Calculated properties

- Ir [Fm-3m], N trapped at a vacancy, vacancies in equilibrium, under 1 bar of N2, if no compound forms: r²SCAN+rVV10 on rescaled r²SCAN geometries (remark: not checked against measurements) log10 of the solubility in N atoms per host atom (100 °C) -54.6, log10 of the solubility in N atoms per host atom (400 °C) -31.8, log10 of the solubility in N atoms per host atom (800 °C) -21.2
- In3AlAs4 [P-43m], Si_Al, chemically ordered alloy: r²SCAN+rVV10 with HSE06 band edges (remark: this method missed its lab check) highest stable charge 1 e, lowest stable charge 0.00 e